Computed values

MACE-MPA-0+D3(BJ) (machine-learned potential) gives a neutral Zn monovacancy in monoclinic MgO4Sn2Zn [Pm, no. 6] (32-atom simulation cell, with respect to the elemental phases) a defect formation enthalpy ΔH_f of 0.82 eV. r²SCAN predicts that a neutral native In interstitial in rhombohedral Cl6In2NaSc [R3, no. 146] (30-atom simulation cell, with respect to the elemental phases) has a defect formation enthalpy ΔH_f of 1.73 eV. MACE-MPA-0 (machine-learned potential) predicts that a neutral Ir monovacancy (site 1 of 2) in triclinic BaIr4La8 [P-1, no. 2] (26-atom simulation cell, with respect to the elemental phases) has a defect formation enthalpy ΔH_f of 2.25 eV. GGA-PBEsol predicts that a neutral Y vacancy in Y2Pt3CuGe4 [P-4m2] (30-atom cell, from the pure elements) has a defect formation enthalpy ΔH_f of 4.37 eV. r2SCAN+rVV10 gives the neutral N interstitial in tetragonal FePt14Ta [P4/mmm, no. 123] (32-atom simulation cell, with respect to the elemental phases) (remark: doubtful: it includes the strain energy of another functional's geometry) a defect formation enthalpy ΔH_f of 2.44 eV. r²SCAN predicts that a neutral Zr vacancy in ScZrRuAg [P4mm] (32-atom cell, from the pure elements) has a defect formation enthalpy ΔH_f of 1.79 eV. LAK predicts that neutral antisite Ru on the Mg sublattice in cubic CoMgRuV [F-43m, no. 216] (32-atom simulation cell, with respect to the elemental phases) (remark: doubtful: it includes the strain energy of another functional's geometry) has a defect formation enthalpy ΔH_f of 0.21 eV. MACE-MPA-0+D3(BJ) (machine-learned potential) gives a neutral In monovacancy (site 4 of 6) in monoclinic AsIn6P3Sb2 [Pm, no. 6] (24-atom simulation cell, with respect to the elemental phases) a defect formation enthalpy ΔH_f of 1.94 eV.